Formula & System & Theory & Remark & Mean initial-state 1s binding energy of the 7 Zn atoms bound to 4 O minus that of all Zn atoms [eV] & Mean initial-state 1s binding energy of the 5 Zn atoms bound to 5 O minus that of all Zn atoms [eV] \\
\hline
amorphous In-Ga-Zn oxide (In:Ga:Zn = 1:4:1) & 12 Zn atoms, defect-free, quenched sample 7 & r²SCAN & not checked against measurements; a learned potential made the glass & 0.16 & -0.22 \\